{"compound": "a-In–Ga–Zn–O with cation ratio In:Ga:Zn = 2:1:3", "system": "Zn atom (bonded to 4 O; 2.64 Å from the defect) at interstitial H (charge -1; as a hydroxyl; nearest metals Zn at 2.5 Å, In at 2.5 Å, Zn at 2.5 Å, Zn at 2.6 Å and In at 2.7 Å)", "method": "r²SCAN", "remark": "not checked against measurements; a learned potential made the glass; it may ionize in a larger cell; metals trap two of the electrons, and in HSE06 such forms are almost never as stable as charge +1; without the cell's charged background, about 0.2 eV higher per unit of positive charge; with the core hole its sign may differ", "initial-state Zn 1s binding-energy shift (relative to its element's mean in the defect-free film) [eV]": -0.03, "initial-state Zn 1s binding-energy shift (relative to the same atom without the defect) [eV]": 0.20}
{"compound": "Si₀.₅Ge₀.₅(100)-(2×1) with one H on each dimer atom, then H replaced by Cl at 6.5 per nm²", "system": "recoil ejection of GeCl from the surface, outward-normal kick to the whole GeCl group, 2 Ge-Ge and 1 Ge-Si bonds to the surface, Ge 2.05 Å below the highest atom, 1.22 nm² cell, 0 K", "method": "r2SCAN molecular dynamics", "remark": "not checked against measurements", "outward kinetic energy left to the GeCl once it has escaped (estimated after a recoil of 7.012 eV) [eV]": 0.22, "outward kinetic energy left to the GeCl once it has escaped (estimated after a recoil of 7.398 eV) [eV]": 0.73}
{"compound": "gaseous Hf(GeH3)Cl3", "system": "name: trichloro(germyl)hafnium", "method": "binary-encounter-Bethe (BEB) theory on G0W0 levels//ωB97X-D3(BJ)", "remark": "not checked against measurements", "total electron-impact ionization cross section at 10 eV [Å²]": 0.0445, "total electron-impact ionization cross section at 12 eV [Å²]": 0.433, "total electron-impact ionization cross section at 15 eV [Å²]": 3.12, "total electron-impact ionization cross section at 20 eV [Å²]": 8.14, "total electron-impact ionization cross section at 30 eV [Å²]": 14.3, "total electron-impact ionization cross section at 50 eV [Å²]": 18.5}
{"compound": "clean Ta(110)", "system": "ordered monolayer of the carboxylic acid C3H6O2 (R-COOH → RCOO* + ½ H2, R = ethyl), 2-molecule cell, 3.72 molecules/nm²", "method": "rev-vdW-DF2", "remark": "this kind of calculation missed its lab check; a carboxylate has bent over, and binds through its carbon too", "monolayer thickness (from the uncoated surface's top atom to the molecules', not counting H) [Å]": 3.6}
{"compound": "amorphous Ga-Zn-O with Ga:Zn = 1:1", "system": "O atom (bonded to 2 Ga and 1 Zn; 1.59 Å from the defect) at interstitial H (charge -1; as a hydroxyl; nearest metals Ga at 2.4 Å, Zn at 2.5 Å, Zn at 2.5 Å, Ga at 2.8 Å and Ga at 3.0 Å)", "method": "HSE06 on r2SCAN geometries", "remark": "such values missed their lab check; a learned potential made the glass; metals trap two of the electrons", "quadrupole coupling C_Q of ¹⁷O [MHz]": 3.64}
{"compound": "bare GaN(10-10)", "system": "reaction TiCl4 → TiCl3* + Cl* (dissociative adsorption), cell area 0.99 nm²", "method": "r2SCAN+rVV10", "highest occupied level of the slab (before the step, relative to vacuum) [eV]": -5.87, "lowest unoccupied level of the slab (before the step, relative to vacuum) [eV]": -3.96}
{"compound": "Zr", "space_group": "P6₃/mmc, No. 194", "system": "interstitial nitrogen at the prism-plane ⟨a⟩-type edge dislocation, slip vector 1/3⟨11-20⟩, slip plane (1-100), dislocation line parallel to [0001], linear defect density 1 per 10.2 Å", "method": "PBEsol", "distance from N to its nearest atom (in the bulk) [Å]": 2.22, "Löwdin charge of N (in the bulk) [e]": -0.62}
{"compound": "InSb", "space_group": "F-43m, No. 216", "system": "under (111)[-1-12] shear, all other stress components relaxed", "method": "RPBE", "true shear stress (at 1.4% shear strain) [GPa]": 0.23, "true shear stress (at 3.5% shear strain) [GPa]": 0.56, "true shear stress (at 7% shear strain) [GPa]": 1.16, "true shear stress (at 10.5% shear strain) [GPa]": 1.77, "true shear stress (at 14% shear strain) [GPa]": 2.35, "true shear stress (at 17.5% shear strain) [GPa]": 2.85}